r2SCAN predicts that Ru2MnSn (Cmcm) has a bulk elastic modulus of 196 GPa. r2SCAN gives KLiTiSiO5 (P4/nmm) a bulk elastic modulus of 106 GPa. r2SCAN+rVV10 gives ZnInGeAs3 (Cm) a bulk elastic modulus of 67 GPa. r2SCAN+rVV10 predicts that CaAu(BF4)F6 (R-3) has a bulk elastic modulus of 17 GPa. r2SCAN gives Sc2ZrTlP2S2 (R-3m) a bulk elastic modulus of 79 GPa. r2SCAN+rVV10 predicts that Sc29S35 (R-3) has a bulk elastic modulus of 70 GPa. r2SCAN predicts that Ni3RhPt2 (P2/m) has a bulk elastic modulus of 222 GPa. Experimentally, Al2O3 (R-3c) has a bulk modulus of 253 GPa (corundum, adiabatic). r2SCAN gives alpha-Al2O3 (R-3c) a bulk elastic modulus of 256 GPa. r2SCAN gives Mg3Ni2 (P-3m1) a bulk elastic modulus of 70 GPa. r2SCAN+rVV10 predicts that NaY2O2 (I4/mmm) has a bulk elastic modulus of 28 GPa. r2SCAN+U gives Ca2MgCrO6 (P2_1/c) a bulk elastic modulus of 153 GPa. r2SCAN predicts that Y3Pt2Ga9 (Immm) has a bulk elastic modulus of 99 GPa. r2SCAN gives InAl11O17 (P6_3/mmc) a bulk elastic modulus of 170 GPa. r2SCAN+rVV10 predicts that HgCd4S5 (R3m) has a bulk elastic modulus of 63 GPa. r2SCAN gives NaV6O15 (P-1) a bulk elastic modulus of 80 GPa. r2SCAN+U+rVV10 predicts that V2OF8 (Cc) has a bulk elastic modulus of 22 GPa. r2SCAN+rVV10 gives CsLiSn2 (Fd-3m) a bulk elastic modulus of 15 GPa. r2SCAN predicts that In2GaN3 (Cmc2_1) has a bulk elastic modulus of 157 GPa. r2SCAN+rVV10 predicts that Pb5La2S8 (C2/m) has a bulk elastic modulus of 57 GPa. r2SCAN+rVV10 predicts that Te4S5 (C2) has a bulk elastic modulus of 21 GPa. r2SCAN gives V2CN (P63/mmc) a bulk elastic modulus of 314 GPa. r2SCAN gives Ti4Ta2PtAu3C4 (R-3m) a bulk elastic modulus of 194 GPa. r2SCAN gives Cs2Rb2Ge4Ta2O15 (C2) a bulk elastic modulus of 51 GPa. r2SCAN+rVV10 gives CsLa7Al4Ge4As2Te2 (R-3m) a bulk elastic modulus of 60 GPa. r2SCAN gives Rb2Ba22Si8O39 (P4/m) a bulk elastic modulus of 77 GPa. r2SCAN predicts that Pd5AgAu3In (P4/mmm) has a bulk elastic modulus of 154 GPa. r2SCAN+U+rVV10 predicts that La5W2O12 (C2/m) has a bulk elastic modulus of 154 GPa. r2SCAN predicts that Lu4Si6P3N17 (Cm) has a bulk elastic modulus of 189 GPa. r2SCAN+rVV10 gives LiHg2InS4 (I-4) a bulk elastic modulus of 51 GPa. r2SCAN+rVV10 gives NiSnF8 (C2/m) a bulk elastic modulus of 36 GPa. r2SCAN gives ScZr2SnN2 (P6_3/mmc) a bulk elastic modulus of 170 GPa. r2SCAN predicts that Ag3CdO4 (Pm-3n) has a bulk elastic modulus of 144 GPa.